DFT results

chalcopyrite CdGeAs₂ was studied in r2SCAN+rVV10, where its occupation n_4d per Cd atom equals 10, its occupied Cd 4d band center relative to the valence band maximum equals -8.68 eV, its occupation n_4s per Ge atom equals 1.3, its occupied Ge 4s band center relative to the valence band maximum equals -9.65 eV, its occupation n_4p per Ge atom equals 2.4 and its occupation n_4s per As atom equals 1.7. Within r²SCAN, Fe₂CaSr₄O₆S₂ (P-4m2) is found to have an atomic volume of 16.9 Å³/atom. Within r²SCAN, Ta₂SrLiO₆F (Imma) is found to have a hole effective mass along the b axis of 2.1 m_0, a mh* along c of 3.2 m_0 and an effective mass of holes in the a direction of 4.5 m_0. Heusler VRu₂Si was studied in r²SCAN, where its atomic volume equals 12.8 Å³/atom. Within r2SCAN+rVV10, Cm2Cl3 (C2/m) is found to have a separation of the two highest valence bands in the VBM spin channel of 0.23 eV. Sr4Hf3O10 (Cmce) was studied in r²SCAN, where its VB1–VB2 splitting equals 0.00 eV. Within r²SCAN, Cu₇Si₂ (P-3m1) is found to have a density of states at the Fermi level of 0.24 per eV per atom. Within r2SCAN+rVV10, SrAt₂ (P-3m1) is found to have a conduction-band effective mass of 0.23 m_0. Within r²SCAN, IrCa₂ (I4/mcm) (remark: metallic, and in good metals electrons carry most of the heat) is found to have a Pugh's ratio B/G of 2.08, a vl of 3.92 km s⁻¹, a transverse acoustic velocity of 2.12 km s⁻¹, a vm of 2.36 km s⁻¹, a Debye characteristic temperature of 240 K and a minimum phonon thermal conductivity of 0.53 W/m-K. Within r²SCAN, LaK₂RbF₆ (R3) is found to have a mean Bader atomic volume of rubidium of 27.0 Å3, a mean Bader atomic volume of potassium of 20.2 Å3, a mean Bader atomic volume of lanthanum of 19.9 Å3 and a mean Bader atomic volume of fluorine of 19.3 Å3. Within r²SCAN, ZrHfCSe (P-6m2) is found to have a Zr NQCC (absolute value) of 5.74 MHz, a max. NQR freq. (Zr) of 1.72 MHz, an electric field gradient Vzz at C of 0.29 ×10²¹ V/m² and an electric field gradient asymmetry η at the carbon nucleus of 0.00. Al₃ZnSr (I4mm) was studied in r²SCAN, where its mean imaginary dielectric constant ε₂ due to interband transitions at wavelengths of 800 to 2500 nm equals 27.